Calculated properties

Q: What does DFT-r2SCAN give for AuHf2In (I4/mmm)?
A: The density of states N(E) averaged over approximately E_F ± 0.4 eV is 0.792 states/eV per atom.

Q: What does r2SCAN+rVV10 give for NbNi2 (Immm)?
A: The density of states N(E) averaged over approximately E_F ± 0.4 eV is 0.712 states/eV per atom.